{"compound": "Mg3AlCd3", "space_group": "Cm", "method": "DFT (LDA)", "average distance between Al and its 12 nearest neighbours [Å]": 2.999, "average distance between Cd and its 12 nearest neighbours [Å]": 3.041}